Calculated properties

Crystal, Symmetry, Functional, Result
K2HfTeSe2, No. 63, r2SCAN+rVV10, Te 5p-band center vs. VBM (occupied states) -1.34 eV; Se 4p orbital occupancy per atom 4.8; Se 4p-band center vs. VBM (occupied states) -2.46 eV
VCr5Rh6, No. 71, r²SCAN, ΔHf -0.20 eV per atom
Ca3GeO4Cl2, No. 62, HSE06, computed band gap 5.92 eV
La2MgWO6, No. 2, r2SCAN+U, distance between the nearest tungsten and oxygen atoms 2.02 Å; distance between the nearest magnesium and oxygen atoms 2.04 Å; distance between the nearest lanthanum and oxygen atoms 2.41 Å
Y8CO4N3, R-3m, r²SCAN, DOS at EF 0.23 per eV per atom
NbV2Rh, No. 40, r²SCAN, CIE 1976 lightness 86; CIE 1976 a* coordinate -1; CIELAB yellow-blue coordinate b* 6; C* (CIELAB color) 6
ferric arsenate (FeAsO4), No. 181, r2SCAN+U, Vzz at the O nucleus 13.8 ×10²¹ V/m²; O-site field-gradient asymmetry parameter 0.08; unsigned quadrupole coupling constant (QCC) of O 8.54 MHz; highest nuclear quadrupole resonance frequency of oxygen 2.56 MHz
ZnSnAsP, No. 9, r²SCAN, As 4s-band center vs. VBM (occupied states) -10.84 eV; As 4p orbital occupancy per atom 4.0; As 4p-band center vs. VBM (occupied states) -2.76 eV; P 3p orbital occupancy per atom 4.1; P 3p-band center vs. VBM (occupied states) -3.09 eV
W2(PO4)3, No. 148, r2SCAN+U, D_calc 4.59 g/cm³
C14H21NO2S, No. 1, r2SCAN+rVV10, mean atomic volume 8.7 Å³ per atom
KRu2O6, P-31m, HSE06, computed band gap 0.36 eV
C18H42O2OsP2, No. 2, r2SCAN+rVV10 shifted to the HSE06 gap, direct absorption onset at α = 1 μm⁻¹ 4.32 eV; computed E_onset − Eg 0.68 eV; direct absorption onset at α = 10 μm⁻¹ 4.35 eV; α_dir(589 nm) 0.00 per μm; ideal PCE at 0.5 μm absorber thickness (direct transitions only) 0.0 %
Ti4CuZnN2, No. 187, r²SCAN, mean atomic volume 12.7 Å³ per atom
Sc7As3, No. 186, r²SCAN, saturation magnetic polarisation Js 0.063 T; spin polarization at the Fermi level -29 %
CaLaCo, No. 12, r2SCAN+rVV10, ρ × λ (worst axis) 56.8 ×10⁻¹⁶ Ω m²
LaAu2Al5, No. 71, r²SCAN, La 5d orbital occupancy per atom 2.2; centre of gravity of the occupied La 5d states with respect to the Fermi energy -2.79 eV; La 4f orbital occupancy per atom 0.2; centre of gravity of the occupied La 4f states with respect to the Fermi energy -1.60 eV; Au 5d orbital occupancy per atom 9.5; centre of gravity of the occupied Au 5d states with respect to the Fermi energy -6.36 eV